DFT results

monoclinic (P21/c) ZrO2 with Ti on 6.25% of the cation sites, clamped to the polar phase's (111) plane at -2% biaxial strain, in its own lowest orientation, one quasi-random Zr30Ti2O64 cell
functional: HSE06 on r2SCAN+rVV10 geometries
remark: not checked against measurements; the monoclinic phase is strongly distorted
highest occupied level relative to that of the polar Pca2_1 film, aligned at the anions: -0.15 eV
CBO with respect to the polar Pca21 film, aligned at the anions: 0.15 eV

polar orthorhombic (Pca21) Hf0.5Zr0.5O2 with Ti on 6.25% of the cation sites, clamped to the polar phase's (001) plane at -2% biaxial strain, in its own lowest orientation, one quasi-random Hf15Zr15Ti2O64 cell
functional: HSE06 on r2SCAN+rVV10 geometries
remark: not checked against measurements
highest occupied level relative to that of the polar Pca2_1 film, aligned at the anions: -0.05 eV
CBO with respect to the polar Pca21 film, aligned at the anions: -0.08 eV

tetragonal (P42/nmc) HfO2 with uncompensated vacancies on 1.56% of the O sites, clamped to the polar phase's (001) plane at -2% biaxial strain, in its own lowest orientation, Hf32O63 cell
functional: HSE06 on r2SCAN+rVV10 geometries
remark: not checked against measurements
highest occupied level relative to that of the polar Pca2_1 film, aligned at the anions: 0.18 eV
CBO with respect to the polar Pca21 film, aligned at the anions: -0.03 eV

antipolar orthorhombic (Pbca) Hf0.5Zr0.5O2 with Ge on 6.25% of the cation sites, clamped to the polar phase's (111) plane at +1% biaxial strain, in its own lowest orientation, one quasi-random Hf15Zr15Ge2O64 cell
functional: HSE06 on r2SCAN+rVV10 geometries
remark: not checked against measurements
highest occupied level relative to that of the polar Pca2_1 film, aligned at the anions: 0.08 eV
CBO with respect to the polar Pca21 film, aligned at the anions: -0.55 eV

Ca-doped polar orthorhombic HfO2 (Pca2₁) with Ca on 3.12% of cation sites and charge-compensating vacancies on 1.56% of O sites, epitaxially strained to the (111) plane of the polar phase at -1% biaxial strain, in its own lowest-energy orientation, single Hf31CaO63 SQS
functional: HSE06 on r2SCAN+rVV10 geometries
remark: not checked against measurements
highest occupied level relative to that of the polar Pca2_1 film, aligned at the anions: 0.00 eV
CBO with respect to the polar Pca21 film, aligned at the anions: 0.00 eV

Ga-doped polar orthorhombic Hf0.5Zr0.5O2 (Pca2₁) with Ga on 6.25% of cation sites and charge-compensating vacancies on 1.56% of O sites, epitaxially strained to the (001) plane of the polar phase at -2% biaxial strain, in its own lowest-energy orientation, single Hf15Zr15Ga2O63 SQS
functional: HSE06 on r2SCAN+rVV10 geometries
remark: not checked against measurements
highest occupied level relative to that of the polar Pca2_1 film, aligned at the anions: -0.08 eV
CBO with respect to the polar Pca21 film, aligned at the anions: -0.21 eV

tetragonal (P42/nmc) Hf0.5Zr0.5O2:Ca with Ca at a cation-site fraction of 3.12% and compensating V_O at an O-site fraction of 1.56%, epitaxially strained to the (001) plane of the polar phase at -2% biaxial strain, in its own lowest-energy orientation, single Zr16Hf15CaO63 SQS
functional: HSE06 on r2SCAN+rVV10 geometries
remark: not checked against measurements
highest occupied level relative to that of the polar Pca2_1 film, aligned at the anions: -0.02 eV
CBO with respect to the polar Pca21 film, aligned at the anions: 0.38 eV

HfO2 in the centrosymmetric, antipolar orthorhombic Pbca structure, in-plane lattice fixed to the polar phase's (001) plane at 0% biaxial strain, most stable orientation of this phase
functional: HSE06 on r2SCAN+rVV10 geometries
remark: not checked against measurements
highest occupied level relative to that of the polar Pca2_1 film, aligned at the anions: -0.13 eV
CBO with respect to the polar Pca21 film, aligned at the anions: -0.19 eV

Hf0.5Zr0.5O2, tetragonal, S.G. P42/nmc, epitaxially strained to the (001) plane of the polar phase at -3% biaxial strain, in its own lowest-energy orientation, single Hf16Zr16O64 SQS
functional: HSE06 on r2SCAN+rVV10 geometries
remark: not checked against measurements
highest occupied level relative to that of the polar Pca2_1 film, aligned at the anions: -0.12 eV
CBO with respect to the polar Pca21 film, aligned at the anions: 0.16 eV

tetragonal (P42/nmc) HfO2:Sr with Sr at a cation-site fraction of 3.12% and compensating V_O at an O-site fraction of 1.56%, epitaxially strained to the (111) plane of the polar phase at +3% biaxial strain, in its own lowest-energy orientation, single Hf31SrO63 SQS
functional: HSE06 on r2SCAN+rVV10 geometries
remark: not checked against measurements; the tetragonal cell is distorted, and is tetragonal only on average
highest occupied level relative to that of the polar Pca2_1 film, aligned at the anions: 0.03 eV
CBO with respect to the polar Pca21 film, aligned at the anions: 0.49 eV

monoclinic ZrO2, space group P21/c, doped with gadolinium (6.25% of cation sites) and containing 1.56% compensating oxygen vacancies, epitaxially strained to the (111) plane of the polar phase at +2% biaxial strain, in its own lowest-energy orientation, single Zr30Gd2O63 SQS
functional: HSE06 on r2SCAN+rVV10 geometries
remark: not checked against measurements; 4f levels left out
highest occupied level relative to that of the polar Pca2_1 film, aligned at the anions: -0.16 eV
CBO with respect to the polar Pca21 film, aligned at the anions: -0.08 eV

antipolar Pbca phase of HfO2 with Al substituted on 6.25% of the cation sites and 1.56% of the O sites vacant for charge compensation, epitaxially strained to the (001) plane of the polar phase at -2% biaxial strain, in its own lowest-energy orientation, single Hf30Al2O63 SQS
functional: HSE06 on r2SCAN+rVV10 geometries
remark: not checked against measurements
highest occupied level relative to that of the polar Pca2_1 film, aligned at the anions: -0.02 eV
CBO with respect to the polar Pca21 film, aligned at the anions: -0.22 eV

antipolar orthorhombic (Pbca) ZrO2 with Sr on 3.12% of the cation sites and compensating vacancies on 1.56% of the O sites, clamped to the polar phase's (001) plane at -3% biaxial strain, in its own lowest orientation, one quasi-random Zr31SrO63 cell
functional: HSE06 on r2SCAN+rVV10 geometries
remark: not checked against measurements
highest occupied level relative to that of the polar Pca2_1 film, aligned at the anions: -0.17 eV
CBO with respect to the polar Pca21 film, aligned at the anions: 0.03 eV

antipolar Pbca phase of HfO2 with Mg substituted on 3.12% of the cation sites and 1.56% of the O sites vacant for charge compensation, epitaxially strained to the (111) plane of the polar phase at 0% biaxial strain, in its own lowest-energy orientation, single Hf31MgO63 SQS
functional: HSE06 on r2SCAN+rVV10 geometries
remark: not checked against measurements
highest occupied level relative to that of the polar Pca2_1 film, aligned at the anions: -0.09 eV
CBO with respect to the polar Pca21 film, aligned at the anions: 0.01 eV

m-phase HfO2 (P21/c) with a titanium content of 6.25% of all cations, epitaxially strained to the (001) plane of the polar phase at -2% biaxial strain, in its own lowest-energy orientation, single Hf30Ti2O64 SQS
functional: HSE06 on r2SCAN+rVV10 geometries
remark: not checked against measurements
highest occupied level relative to that of the polar Pca2_1 film, aligned at the anions: -0.08 eV
CBO with respect to the polar Pca21 film, aligned at the anions: 0.01 eV

tetragonal (P42/nmc) ZrO2:Mg with Mg at a cation-site fraction of 3.12% and compensating V_O at an O-site fraction of 1.56%, epitaxially strained to the (111) plane of the polar phase at -1% biaxial strain, in its own lowest-energy orientation, single Zr31MgO63 SQS
functional: HSE06 on r2SCAN+rVV10 geometries
remark: not checked against measurements
highest occupied level relative to that of the polar Pca2_1 film, aligned at the anions: -0.13 eV
CBO with respect to the polar Pca21 film, aligned at the anions: 0.36 eV

monoclinic Hf0.5Zr0.5O2, space group P21/c, doped with aluminum (6.25% of cation sites) and containing 1.56% compensating oxygen vacancies, epitaxially strained to the (001) plane of the polar phase at -2% biaxial strain, in its own lowest-energy orientation, single Hf15Zr15Al2O63 SQS
functional: HSE06 on r2SCAN+rVV10 geometries
remark: not checked against measurements
highest occupied level relative to that of the polar Pca2_1 film, aligned at the anions: -0.05 eV
CBO with respect to the polar Pca21 film, aligned at the anions: 0.04 eV

antipolar Pbca phase of ZrO2 with Sc substituted on 6.25% of the cation sites and 1.56% of the O sites vacant for charge compensation, epitaxially strained to the (001) plane of the polar phase at 0% biaxial strain, in its own lowest-energy orientation, single Zr30Sc2O63 SQS
functional: HSE06 on r2SCAN+rVV10 geometries
remark: not checked against measurements
highest occupied level relative to that of the polar Pca2_1 film, aligned at the anions: -0.11 eV
CBO with respect to the polar Pca21 film, aligned at the anions: -0.05 eV

m-phase Hf0.5Zr0.5O2 (P21/c) with a cerium content of 6.25% of all cations, epitaxially strained to the (111) plane of the polar phase at 0% biaxial strain, in its own lowest-energy orientation, single Hf15Zr15Ce2O64 SQS
functional: HSE06 on r2SCAN+rVV10 geometries
remark: not checked against measurements; the monoclinic phase is strongly distorted
highest occupied level relative to that of the polar Pca2_1 film, aligned at the anions: -0.20 eV
CBO with respect to the polar Pca21 film, aligned at the anions: -0.05 eV

Y-doped polar orthorhombic Hf0.5Zr0.5O2 (Pca2₁) with Y on 6.25% of cation sites and charge-compensating vacancies on 1.56% of O sites, epitaxially strained to the (111) plane of the polar phase at 0% biaxial strain, in its own lowest-energy orientation, single Hf15Zr15Y2O63 SQS
functional: HSE06 on r2SCAN+rVV10 geometries
remark: not checked against measurements
highest occupied level relative to that of the polar Pca2_1 film, aligned at the anions: 0.00 eV
CBO with respect to the polar Pca21 film, aligned at the anions: 0.00 eV

vacancy-containing HfO2, antipolar o-phase (Pbca), 3.12% of O lattice sites unoccupied without compensation, sharing the in-plane lattice of the polar phase's (001) film at 0% biaxial strain, in the orientation where its own energy is lowest, Hf32O62 computational cell
functional: HSE06 on r2SCAN+rVV10 geometries
remark: not checked against measurements
highest occupied level relative to that of the polar Pca2_1 film, aligned at the anions: -0.02 eV
CBO with respect to the polar Pca21 film, aligned at the anions: 0.06 eV

Si-substituted ZrO2 with the tetragonal P42/nmc structure and an Si cation fraction of 6.25%, epitaxially strained to the (111) plane of the polar phase at -1% biaxial strain, in its own lowest-energy orientation, single Zr30Si2O64 SQS
functional: HSE06 on r2SCAN+rVV10 geometries
remark: not checked against measurements
highest occupied level relative to that of the polar Pca2_1 film, aligned at the anions: -0.15 eV
CBO with respect to the polar Pca21 film, aligned at the anions: 0.13 eV

tetragonal (P42/nmc) Hf0.5Zr0.5O2 with La on 6.25% of the cation sites and compensating vacancies on 1.56% of the O sites, clamped to the polar phase's (111) plane at -3% biaxial strain, in its own lowest orientation, one quasi-random Hf15Zr15La2O63 cell
functional: HSE06 on r2SCAN+rVV10 geometries
remark: not checked against measurements; the tetragonal cell is distorted, and is tetragonal only on average
highest occupied level relative to that of the polar Pca2_1 film, aligned at the anions: -0.11 eV
CBO with respect to the polar Pca21 film, aligned at the anions: 0.15 eV

polar orthorhombic HfO2 (space group 29) with a cation-site Ce fraction of 6.25%, epitaxially strained to the (111) plane of the polar phase at 0% biaxial strain, in its own lowest-energy orientation, single Hf30Ce2O64 SQS
functional: HSE06 on r2SCAN+rVV10 geometries
remark: not checked against measurements
highest occupied level relative to that of the polar Pca2_1 film, aligned at the anions: 0.00 eV
CBO with respect to the polar Pca21 film, aligned at the anions: 0.00 eV